Calculated properties

| crystal | symmetry | system | functional | remark | result |
|---|---|---|---|---|---|
| beta-Si3N4 | P63/m | Se on N's site, 2c (on the threefold axis) N site, charge +1, no free-carrier scattering, averaged over directions | r2SCAN + T-matrix and Boltzmann transport | this method missed its lab check on dopants that give free carriers; the defect's scattering is probably a little low; this method makes the pure crystal's conductivity far too high; a defect's relative effect may be much too large | defect concentration for a 10% reduction in lattice thermal conductivity at 300 K 3.6e+18 per cm³; defect concentration for a 50% reduction in lattice thermal conductivity at 300 K 6.4e+19 per cm³ |
| a-WO3 surface (4.1 OH nm⁻²) representing the native oxide of tungsten | - | reaction MoO2Cl2 → MoO2Cl* + Cl*, simulation cell cross-section 1.46 nm² | r2SCAN+rVV10 | one patch of a glass that a learned potential made; the saddle may be that of another motion | transition-state Bader charge of the reacting W atom 3.02 e; transition-state Bader charge of the reacting O atom -1.10 e; transition-state Bader charge of the reacting Mo atom 2.59 e; transition-state Bader charge of the reacting Cl atom -0.56 e |